Simulation summary

We ran PBE on TlIn [Imma] and found that its a is 6.906 angstrom, its b-axis lattice constant is 9.718 angstrom, its c-axis length is 6.893 angstrom, its density is 9.167 g/cm^3, its average nearest-neighbour interatomic distance is 3.443 angstrom and its min. internuclear distance is 3.443 angstrom.

When fcc ruthenium metal is calculated with PBEsol, the a is 3.768 angstrom, the density is 12.55 g/cm^3, the average nearest-neighbour interatomic distance is 2.664 angstrom and the mean Ru–neighbor distance (12 nearest neighbors) is 2.664 angstrom. When Ru (P63/mmc) is measured, the density is 12370 kg/m³, or 12.37 g/cm³ (293 K).

When CdAs₂ (cadmium diarsenide) [No. 98] is calculated with r2SCAN, the a is 8.051 angstrom and the c-axis length is 4.712 angstrom. In experiments on CdAs2 (I4122), a = 7.95, c = 4.68 Å (tetragonal).

When carbon at the boron position in B₂Co₃Gd [No. 191] (25% C substitution) is calculated with LDA (remark: doubtful), the a is 4.912 angstrom, the c-axis length is 2.917 angstrom, the mean dopant–neighbour distance over the 6 closest atoms is 1.985 angstrom and the per-atom volume change ΔV/V0 is -1.319 %.

We ran PBEsol on cuprite copper(I) oxide and found that its a is 4.225 angstrom, its density is 6.300 g/cm^3, its average nearest-neighbour interatomic distance is 1.830 angstrom and its min. internuclear distance is 1.830 angstrom. Experimentally, it has a = 4.27 Å (cubic, 300 K) and a density of 6 g/cm³ (cubic, 298 K).

We ran PBEsol on indium at the iridium position in IrPt₇ [No. 65] (1 out of 4) and found that its a is 5.554 angstrom, its b-axis lattice constant is 11.08 angstrom, its c-axis length is 3.916 angstrom, its mean dopant–neighbour distance over the 12 closest atoms is 2.791 angstrom and its per-atom volume change ΔV/V0 is 0.957 %.

We ran PBE on Ge substituting for P in MgCdPCl [I212121] (1 in 8) and found that its a is 5.984 angstrom, its b-axis lattice constant is 6.440 angstrom, its c-axis length is 12.00 angstrom, its mean dopant–neighbour distance over the 4 closest atoms is 2.653 angstrom and its per-atom volume change ΔV/V0 is 2.529 %.

When CO₆Si₂ [No. 5] is calculated with LDA, the a is 7.462 angstrom, the b-axis lattice constant is 4.788 angstrom and the c-axis length is 5.031 angstrom.

We ran PBE on a thin film exposing the (010) face of ordered W₀.₅Mo₀.₅Si₂ (approximately 8 Å in thickness, {001}-oriented with respect to the parent tetragonal axes) and found that its a is 4.562 angstrom, its b-axis lattice constant is 4.562 angstrom, its average nearest-neighbour interatomic distance is 2.540 angstrom and its separation of the outermost nuclei along the surface normal is 6.345 angstrom.

When Cd5S3SeTe [R3m] is calculated with PBEsol, the a is 4.242 angstrom, the c-axis length is 52.18 angstrom, the density is 5.299 g/cm^3, the average nearest-neighbour interatomic distance is 2.566 angstrom and the min. internuclear distance is 2.503 angstrom.

When iron at the nickel position (next to 8 Zn) in Al₃Ni₅Zn₂ [No. 123] (20% Fe substitution) is calculated with PBE, the a is 2.844 angstrom, the c-axis length is 15.15 angstrom, the mean dopant–neighbour distance over the 8 closest atoms is 2.589 angstrom and the per-atom volume change ΔV/V0 is 1.179 %.

We ran PBEsol on Ge substituting for Al in LiRhAl2 [Fm-3m] (1 in 16) and found that its a is 6.001 angstrom, its mean dopant–neighbour distance over the 8 closest atoms is 2.572 angstrom and its per-atom volume change ΔV/V0 is -0.049 %.

We ran PBEsol on AgAlCu [No. 156] and found that its a is 2.810 angstrom and its c-axis length is 6.409 angstrom.

When antimony at the silicon position in N₈Si₃Ti₃ [No. 174] (1 out of 9) is calculated with PBE, the a is 8.151 angstrom, the c-axis length is 3.104 angstrom, the mean dopant–neighbour distance over the 4 closest atoms is 2.074 angstrom and the per-atom volume change ΔV/V0 is 2.902 %.

We ran PBE on Zn substituting for Mg in ilmenite-type MgGeO3 [R-3] (1 in 8) and found that its a is 5.014 angstrom, its c-axis length is 13.95 angstrom, its mean dopant–neighbour distance over the 6 closest atoms is 2.168 angstrom and its per-atom volume change ΔV/V0 is 0.299 %.

We ran r2SCAN on carbon at the nitrogen position (site 4 of 4) in Al₅GaN₆ [No. 146] (16.7% C substitution) and found that its a is 5.501 angstrom, its c-axis length is 14.95 angstrom, its mean dopant–neighbour distance over the 4 closest atoms is 1.983 angstrom and its per-atom volume change ΔV/V0 is 3.092 %.